## bare Si0.5Ge0.5(100), with buckled dimers (p(2×2)), surface Si atom (bonded to Si and 2 Ge, and to Cl and Ti of the adsorbate; 0.7 Å below the adsorbate-free surface's top heavy atom) beside reacted TiCl4 (split into Cl3Ti (on Ge and Si) and Cl (on Si)), coverage 0.82 per nm²
r²SCAN on r²SCAN+rVV10 geometries results
remark: one random arrangement of the alloy; other products may be lower
Bader charge of Si (ground state): 0.36 e
Bader charge of Si (with the core hole, counting its charge): -0.39 e

## unpassivated silicon (100) in the p(2×2) tilted-dimer structure, surface Si atom (bonded to 3 Si, and to Cl of the adsorbate; 0.3 Å below the adsorbate-free surface's top heavy atom) beside the adsorbed product of the step SiCl3* → SiCl2* + Cl* (earlier: Si2Cl6 dissociates at its bond to SiCl3; SiCl3 = trichlorosilyl), adsorption density 0.85 nm⁻²
r²SCAN on r²SCAN+rVV10 geometries results
remark: the product may have lower forms
Bader charge of Si (ground state): 0.59 e
Bader charge of Si (with the core hole, counting its charge): -0.54 e

## amorphous SiO2 with 4.1 OH groups/nm², Si atom (in F2Si; bonded to 2 F, and to 2 O of the surface) of the adsorbed product of the step O-H* + O-SiF3* → (O)2SiF2* + HF (earlier: SiF4 binds at O-H and loses F as HF), adsorption density 0.69 nm⁻²
r²SCAN on r²SCAN+rVV10 geometries results
remark: one small patch, and a learned potential made the glass; the surface is metastable, as it has a lower form; the product may have lower forms
Bader charge of Si (ground state): 3.25 e
Bader charge of Si (with the core hole, counting its charge): 3.56 e
adsorbate's gain of Bader electrons with the core hole (which overstates the charge transfer): 0.43

## bare β-Si3N4(0001), surface Si atom (bonded to 3 N, and to O of the adsorbate; 0.2 Å below the adsorbate-free surface's top heavy atom) beside reacted HCOOH (split into OH (on Si) and CHO (on N and Si)), coverage 0.67 per nm²
r²SCAN on r²SCAN+rVV10 geometries results
remark: the surface is metastable, as it has a lower form; other products may be lower
Bader charge of Si (ground state): 3.10 e
Bader charge of Si (with the core hole, counting its charge): 3.10 e

## Pt(111) (clean surface), Si atom (in SiH2; bonded to 2 H, and to 2 Pt of the surface) of the adsorbed product of the step SiH2Cl* → SiH2* + Cl* (earlier: SiH2Cl2 dissociates at its bond to Cl), adsorption density 0.94 nm⁻²
r²SCAN on r²SCAN+rVV10 geometries results
remark: the program warned about the relaxation's electronic state; the product may have lower forms
Bader charge of Si (ground state): 2.31 e
Bader charge of Si (with the core hole, counting its charge): 1.06 e
adsorbate's gain of Bader electrons with the core hole (which overstates the charge transfer): 1.64